{"formula": "Na4AuTl", "sg": "#69", "xc": "r2SCAN", "energy of formation [eV/atom]": -0.21}
{"formula": "rhombohedral perovskite LaCoO3", "lab value": "density = 7.3 g/cm³ (perovskite, from unit-cell volume)", "xc": "r2SCAN", "density [g/cm³]": 7.41}